Within DFT-HSE06, MnCr2O8 (space group P-3) (spins 120° spiral) is found to have a theoretical bandgap of 2.87 eV. Within DFT-PBEsol, Rb₂TiWN₄ (space group I-4, #82) (biaxial ε∥ = -1%, (001) plane) is found to have a hole conductivity effective mass (directional harmonic mean) of 0.674 mₑ, an energy relative to the unstrained structure of 1.075 meV per atom and an average in-plane stress (tensile positive) of -0.950 GPa. PdO2F (space group C2221) was studied in DFT (LDA), where its theoretical bandgap equals 0.00 eV. Within DFT-PBEsol, InAl₃BP₅ (space group R3m, #160) is found to have a median energy of optical transitions of 4.518 eV.